Crystal; Symmetry; Case; Functional; Density [g/cm³]; Mean distance to the nearest neighbour [Å]; Lattice constant a [Å]; Lattice constant c [Å]
Hf3Ti3Ni4Zn2; I4mm; I4mm ordered phase, 78% dissimilar pairs; r2SCAN meta-GGA; 9.498; 2.663; 4.376; 19.08